Simulation summary

HISS gives Ti₃NO₂ in P3̄m1, #164 a density of states N(E) averaged over approximately E_F ± 0.2 eV of 0.294 states/eV per atom.